At the transition-state theory on optB88-vdW//r²SCAN+rVV10 level, tetraisopropoxohafnium adsorbed on TiN(111), with a full layer of O in the places of the next N, and H on one O in three (1.62 nm² cell) (remark: not checked against measurements) shows a Arrhenius activation energy of molecular desorption (250 °C) of 3.00 eV, a log10 of the rate constant of molecular desorption in s⁻¹ (150 °C) of -13.2, a log10 of the rate constant of molecular desorption in s⁻¹ (250 °C) of -6.4, a log10 of the rate constant of molecular desorption in s⁻¹ (350 °C) of -1.8 and a log10 of the rate constant of molecular desorption in s⁻¹ (450 °C) of 1.6.

At the HSE06-D3(BJ)//r²SCAN+rVV10 level, the reaction O-H* + Ru(tmm)(CO)3 → O-Ru(CO)3(tmm·H)* (Ru(tmm)(CO)3 = tricarbonyl(trimethylenemethane)ruthenium) at a full inhibitor layer of benzoic acid (bound by PhCOOH + OH* → C7H5O2* + H2O; 3.4 per nm²) on a-SiO₂ with an OH site density of 4.1 sites/nm² (1.45 nm² surface unit cell) (remark: not checked against measurements; from a constrained structure, not a true saddle; one patch of a glass that a learned potential made; other bonds change too; the slab has a lower form) shows a transition-state energy (relative to the separated reactants) of 2.90 eV, an activation barrier (from the adsorbed state) of 3.46 eV and a shift of the transition-state energy by the inhibitor (inhibited less uninhibited surface, each at its best site) of 2.78 eV.

At the transition-state theory on rev-vdW-DF2//r²SCAN+rVV10 level, the reaction [C4H9S]* + HfI4 → I* + [C4H9S]HfI3 at a full inhibitor layer of butanethiol (bound by BuSH → C4H9S* + ½ H2; 6.1 per nm²) on W(110) (clean surface) (supercell area 1.48 nm², p_gas = 10 Pa) (remark: not checked against measurements; an inhibitor lifts off the surface, over an unknown barrier; from a constrained structure, not a true saddle; the final products' energy is unknown; with estimated vibrations) shows a log10 of the net rate per site in s⁻¹, ignoring competing reactions (150 °C) of -46.6, a log10 of the net rate per site in s⁻¹, ignoring competing reactions (250 °C) of -38.1 and a log10 of the net rate per site in s⁻¹, ignoring competing reactions (350 °C) of -32.3.

At the transition-state theory on optB88-vdW//r²SCAN+rVV10 level, the reaction [C2H5S]* + Ru(tmm)(CO)3 → [C2H5S]Ru(tmm)(CO)2* + CO (Ru(tmm)(CO)3 = tricarbonyl(trimethylenemethane)ruthenium) at a full inhibitor layer of diethyl sulfide (bound by Et2S → C2H5S* + C2H5*; 2.5 per nm²) on Ru(0001) (clean surface) (supercell area 1.57 nm², p_gas = 10 Pa) (remark: not checked against measurements; an unconfirmed saddle; with estimated vibrations) shows a log10 of the rate constant of the reaction from the adsorbed state in s⁻¹ (250 °C) of 1.5.

At the optB88-vdW//r²SCAN+rVV10 level, the reaction [C3H3N2]H* + HfCl4 → [C3H3N2]HfCl3* + HCl at a full inhibitor layer of imidazole (bound by imidazole + OH* → C3H3N2* + H2O; 3.3 per nm²) on a-HfO₂ with an OH site density of 6.7 sites/nm² (1.19 nm² surface unit cell) (remark: not checked against measurements; one patch of a glass that a learned potential made) shows a reaction energy (from the separated reactants to the separated products) of -0.65 eV.

According to optB88-vdW//r²SCAN+rVV10, H2O adsorbed on a full inhibitor layer of butyl(dimethylamino)dimethylsilane (bound by SiMe2(nBu)(NMe2) → SiC8H20N* + ½ H2; 1.3 per nm²) on Cu(111) (clean surface) (1.48 nm² surface unit cell) (remark: r2SCAN+rVV10 missed its lab check on layers' densities and losses) has a molecular adsorption energy (negative if bound) of -0.42 eV.